[PBEsol] monoclinic Cd2BaCs2O4 [C2/m] (remark: doubtful): directional harmonic mean hole mass ⟨1/mh*⟩⁻¹ = 1.956 m_0
[r²SCAN+D3(BJ)] rhombohedral Bi2BaO4 [R-3m], ultrathin sheet, 3-layer-thick film: directional harmonic mean hole mass ⟨1/mh*⟩⁻¹ = 0.847 m_0
[r²SCAN+D3(BJ)-ATM] monoclinic In6P5As [C2]: directional harmonic mean hole mass ⟨1/mh*⟩⁻¹ = 0.151 m_0
[r2SCAN] orthorhombic Cd2ZnLi3Rb3S6 [F222]: directional harmonic mean hole mass ⟨1/mh*⟩⁻¹ = 1.014 m_0, RbLiCdS2–RbLiZnS2 mixing energy (I-4m2 endmembers as reference) = -2.235 meV atom⁻¹
[LDA] orthorhombic HgNO3I [Pnma] (remark: doubtful): directional harmonic mean hole mass ⟨1/mh*⟩⁻¹ = 6.075 m_0
[vdW-DF-cx] Cs2La2SnPbF12 [P3] (remark: doubtful): directional harmonic mean hole mass ⟨1/mh*⟩⁻¹ = 5.385 m_0
[r2SCAN] monoclinic Pb2SnCd3Na3K3S12 [C2]: directional harmonic mean hole mass ⟨1/mh*⟩⁻¹ = 0.995 m_0, median ħω of optical transitions = 5.758 eV, KNaCdSnS4–KNaCdPbS4 mixing energy (I-4 endmembers as reference) = 0.323 meV atom⁻¹
[r2SCAN] triclinic Al4B2N2AsP3 [P1]: directional harmonic mean hole mass ⟨1/mh*⟩⁻¹ = 0.403 m_0, Al2BNP2–Al2BNAs2 mixing energy (Cm endmembers as reference) = -1.457 meV atom⁻¹
[r2SCAN] Rb3TaSe2Po2 [Fmm2]: directional harmonic mean hole mass ⟨1/mh*⟩⁻¹ = 0.859 m_0
[mBEEF] Ag2HgGeS3Te [Cm]: directional harmonic mean hole mass ⟨1/mh*⟩⁻¹ = 0.794 m_0
[LAK] monoclinic Nb2GaInO8 [P2] (remark: doubtful): directional harmonic mean hole mass ⟨1/mh*⟩⁻¹ = 2.523 m_0
[LDA] orthorhombic Sn3GeSe4 [Cmc21]: directional harmonic mean hole mass ⟨1/mh*⟩⁻¹ = 0.361 m_0
[PBEsol] monoclinic Zn3Cd3Te4Se2 [Cm]: directional harmonic mean hole mass ⟨1/mh*⟩⁻¹ = 0.142 m_0
[r²SCAN+rVV10] cubic TiMnF6 [Fm-3m] (remark: doubtful): directional harmonic mean hole mass ⟨1/mh*⟩⁻¹ = 1.498 m_0
[LDA] monoclinic Sn3S5Se [Cm]: directional harmonic mean hole mass ⟨1/mh*⟩⁻¹ = 0.596 m_0
[AM05] orthorhombic Hg3CdMgTe5 [Imm2] (remark: doubtful: the gap is so narrow that the bands may be inverted): directional harmonic mean hole mass ⟨1/mh*⟩⁻¹ = 0.066 m_0
[MS1] triclinic VZnO3 [P-1] (remark: doubtful): directional harmonic mean hole mass ⟨1/mh*⟩⁻¹ = 5.182 m_0
[vdW-DF-C09] Mg2MnCl6 [C2/m] (remark: doubtful): directional harmonic mean hole mass ⟨1/mh*⟩⁻¹ = 1.560 m_0
[EV93] monoclinic Cs5F4Cl [C2/m] (remark: doubtful): directional harmonic mean hole mass ⟨1/mh*⟩⁻¹ = 2.520 m_0
[PBEsol] orthorhombic RbKCs2As6 [Fmm2] (remark: doubtful: the gap is so narrow that the bands may be inverted): directional harmonic mean hole mass ⟨1/mh*⟩⁻¹ = 0.449 m_0
[r2SCAN] monoclinic K3HSe2O8 [C2/m] (remark: doubtful): directional harmonic mean hole mass ⟨1/mh*⟩⁻¹ = 3.372 m_0
[WC] monoclinic ZnCu2SiS3Te [Cm]: directional harmonic mean hole mass ⟨1/mh*⟩⁻¹ = 0.720 m_0
[r²SCAN+rVV10] monoclinic Cd2BeMgTe4 [Cm]: directional harmonic mean hole mass ⟨1/mh*⟩⁻¹ = 0.309 m_0
[PBEsol+D3(BJ)] orthorhombic Cu2SiS2Se [Imm2] (remark: doubtful): directional harmonic mean hole mass ⟨1/mh*⟩⁻¹ = 1.121 m_0